[r²SCAN] Sr3Mg3Al8 in Immm, no. 71: unscreened plasma frequency = 3.37 eV, root-mean-square Fermi velocity = 6.02 ×10⁵ m/s, product of resistivity and mean free path = 28.9 ×10⁻¹⁶ Ω m², minimum plasma frequency = 2.49 eV, largest principal plasma frequency = 3.91 eV, resistivity–mean free path product along the best axis = 23.4 ×10⁻¹⁶ Ω m²
[r²SCAN] V6C2N in P-3m1, no. 164: V-3d N(E_F) per eV per V atom = 0.61, C-2p N(E_F) per eV per C atom = 0.025, N-2p N(E_F) per eV per N atom = 0.026
[r²SCAN] La3FeGaS7 in P63, no. 173: net magnetization = 0.00 μB per atom
[r²SCAN] Zr2NbPd9 in P4/mmm, no. 123: average Zr Bader charge = 1.81 e, average Nb Bader charge = 1.39 e, average Pd Bader charge = -0.56 e